First-principles data

1. O dangling bond (backed by one Si) with added F near the interface of SiO2 on Si0.75Ge0.25(001) strained to Si, at a depth of 5.4 Å in amorphous SiO2 from interface 1: HSE06 (remark: one site in one model; one charge is only metastable; a lower structure may be missing; the passivant doesn't stay bonded at the defect; the defect moves or rebonds away from this site; this method missed its lab check) (0/-1) charge transition level above the VBM of Si0.75Ge0.25 -0.81 eV, (-1/-2) charge transition level above the VBM of Si0.75Ge0.25 1.15 eV
2. Si vacancy near the interface of a HfO2/SiO2 bilayer on Si0.75Ge0.25(001) strained to match Si, at 4.5 Å into Si0.75Ge0.25 off interface 4, the Si0.75Ge0.25 (001) lower face bordering SiO2, with bonds to 1 Ge and 3 Si: r2SCAN (remark: one site in one model; one charge is only metastable; includes a wider rearrangement of the stack; not converged with the cell's size; the same calculation in HSE06 missed its lab check) (+1/0) charge transition level above the VBM of Si0.75Ge0.25 -0.18 eV